Simulation summary

PBEsol on r²SCAN geometries gives interstitial Cr (Cr_i) diffusion in RuSi (Pm-3m) (remark: not checked against measurements) a formation energy of the highest transition state for Cr migration, referenced to bulk Cr of 6.81 eV and a ΔE (true interstitial − most stable form, on a host atom's site) of 0.00 eV.

PBEsol on r²SCAN geometries predicts that interstitial Mn (Mn_i) diffusion in Ta (P42/mnm) (remark: not checked against measurements) has a formation energy of the highest transition state for Mn migration, referenced to bulk Mn of 2.94 eV.

RPBE on r²SCAN geometries predicts that interstitial Li (Li_i) diffusion in Ti (P63/mmc) (remark: not checked against measurements; a lower path may be missing) has a formation energy of the highest transition state for Li migration, referenced to bulk Li of 2.87 eV.

PBEsol on r²SCAN geometries predicts that interstitial Zn (Zn_i) diffusion in B2Zr (P6/mmm) (remark: not checked against measurements; may not be converged with the cell's size) has a formation energy of the highest transition state for Zn migration, referenced to bulk Zn of 10.86 eV.

PBEsol on r²SCAN geometries gives interstitial Be (Be_i) diffusion in Hf (P63/mmc) (remark: not checked against measurements) a formation energy of the highest transition state for Be migration, referenced to bulk Be of 2.67 eV.

optB86b-vdW on r²SCAN geometries gives Ge migration by the interstitial mechanism in WSi2 (I4/mmm) (remark: not checked against measurements; may not be converged with the cell's size) a formation energy of the highest transition state for Ge migration, referenced to bulk Ge of 8.68 eV.